{"compound": "B33 HfNi", "space_group": "Cmcm", "system": "(001) surface, 10.0 Å film", "method": "SevenNet-l3i5 (machine-learned potential)", "surface energy σ [J/m2]": 1.50}
{"compound": "rock-salt zirconium(IV) carbide(001) slab", "space_group": "No. 225", "system": "thickness t = 14.1 Å", "method": "optB88-vdW", "density of states within about 0.2 eV of the Fermi energy [states/eV per atom]": 0.163}